Simulation summary

Formula, Space group, Case, Method, Remark, Result
silicon–bromine bond scission in SiH3-Br on reaction with HF2⁻ under aqueous conditions, -, "3 additional explicit H₂O, etchant at 1 mol L⁻¹, associative reaction path", DLPNO-CCSD(T)/CBS//B3LYP-D4 plus ωB97M-V/SMD solvation, "this method missed its lab check; no saddle was found, so a constrained structure stands in for it", "relative free energy of TS2 at 25 °C (Si-Br cleavage, separated reactants taken as zero) -21.9 kJ/mol"
tetragonal ordered AlSb0.5As0.5, P-4m2, "point defect Ti_Al, ordered alloy, chemical potentials referenced to the elemental phases", HSE06 hybrid DFT, a hybrid suits this metal reservoir poorly; not checked against measurements, defect formation energy at mid-gap 0.58 eV; favoured charge state with the Fermi energy at the middle of the band gap 0.00 e; defect formation energy of the +1 charge state for EF at the valence band edge 0.34 eV; defect formation energy of the 0 charge state for EF at the valence band edge 0.58 eV; defect formation energy of the -1 charge state for EF at the valence band edge 1.76 eV